Computed values

HfZrTiNi4As2P2 (space group Pm) by PBEsol -> atomic volume 14.4 Å³ per atom
L1₂-ordered Pt3Ag, vanadium dopant on a silver site, 1/8 substitution by HSE06 (remark: doubtful) -> substitution energy E_sub -2.39 eV
Bi2Te3 (space group R3m), two-dimensional (2D) nanosheet, 1L by HISS -> E_vac − E_VBM 5.87 eV; vs lab value: Bi2Te3 (R-3m): ionisation energy = 5.3 eV (photoemission threshold)
YTaN2O(001) surface (space group Pnma), film 11.0 angstroms in thickness by SevenNet-l3i5 (machine-learned potential) -> surface energy 1.35 J/m^2
Sr4Fe3IrSi4 (space group P-4m2), neutral vacant iron site (site 1 of 3), 24-atom cell, μi = μi(pure element) by HSE06 (remark: doubtful: it includes the strain energy of another functional's geometry) -> defect formation energy 0.27 eV
Sc12ZrIn3 (space group P4/mmm) by LDA -> density of states N(E) averaged over approximately EF ± 0.4 eV 1.425 states/eV per atom
B3AlNAsP2 (space group Pm) by HSE06 -> computed band gap 0.79 eV
Cs2ScCl5 (space group P4/mmm), I substituting for Cl (6-fold site), 1 in 20 by rSCAN (remark: doubtful: it includes the strain energy of another functional's geometry) -> substitution energy E_sub 1.64 eV
ZnV2O6 (space group Amm2), neutral vacant oxygen site (2-fold site), supercell size: 36 atoms by LDA (remark: doubtful: the moment doesn't fit the electron count, so bands are partly filled on this k-mesh) -> total spin moment ms of the cell 1.778 μ_B, largest local spin magnetic moment μ_spin 1.202 μ_B
LiCa2NSe (space group P4/mmm) by HSE12 -> computed maximum bandgap in the neighbourhood of the Fermi energy 2.150 eV, computed E_gap (HOMO-LUMO) 2.150 eV
LaCoGeN (space group P4/nmm) by MACE-MPA-0 (machine-learned potential) -> bulk modulus 116 GPa
La2NSeF(110) surface (space group C2/m), film 11.4 angstroms in thickness by HSE06 -> computed band gap 2.96 eV
VMo2S4 (space group P-1) by EV93 -> density of states N(E) averaged over approximately EF ± 0.4 eV 0.463 states/eV per atom, largest local spin magnetic moment μ_spin 1.783 μ_B
Ba2FeNbO6 (space group Fm-3m), tantalum dopant on a niobium site, 1/4 substitution by vdW-DF-C09 (remark: not the ground state) -> total spin moment ms of the cell 20 μ_B, largest local spin magnetic moment μ_spin 4.015 μ_B
ordered Mg0.5Zn0.5S0.25Se0.25Te0.5 (space group P-4) by r2SCAN -> directional harmonic mean hole mass ⟨1/mh*⟩⁻¹ 0.523 m_e
SnPt3Se8 (space group P-3m1), phosphorus dopant on a selenium site (site 1 of 4), 1/32 substitution by LDA -> density of states N(E) averaged over approximately EF ± 0.4 eV 0.193 states/eV per atom
MoCo5 (space group P-62m) by MACE-MPA-0 (machine-learned potential) -> bulk modulus 212 GPa
ordered Mg0.75Zn0.25O (space group Imm2), neutral interstitial copper atom, 32-atom cell, μi = μi(pure element) by PBEsol -> defect formation energy 4.90 eV
CaMgAu2 (space group P4/mmm), neutral vacant magnesium site, 32-atom cell, μi = μi(pure element) by r2SCAN -> defect formation energy 1.52 eV
ordered Y2ZrAs2.5P0.5 (space group Cm) by LDA -> density of states N(E) averaged over approximately EF ± 0.4 eV 0.310 states/eV per atom
ordered Cd0.6Zn0.4S, thin (100)-oriented layer, ~8 Å slab cut parallel to the {110} planes of the cubic parent structure by PBEsol -> cell parameter a 5.675 Å, unit cell dimension b 19.88 Å, average nearest-neighbour interatomic distance 2.340 Å, thickness between the outermost atoms 6.339 Å
TiV2Mo (space group F-43m) by HSE06 -> density of states N(E) averaged over approximately EF ± 0.4 eV 1.271 states/eV per atom
LaCu2GaGe (space group I4mm), tin dopant on a gallium site, 1/5 substitution by r2SCAN+SOC -> density of states N(E) averaged over approximately EF ± 0.4 eV 0.354 states/eV per atom
ZrCoSi2 (space group Immm), vanadium dopant on a zirconium site (14-fold site), 1/8 substitution by PBEsol (remark: doubtful: it relaxed to a cell whose proportions differ from the given one's by over 8%) -> substitution energy E_sub 2.84 eV